1. RhCl2 adsorbed on Rh(100): rev-vdW-DF2 (remark: this method missed its lab check) reaction energy of formation from solid rhodium, gaseous HCl and gaseous H₂ -1.86 eV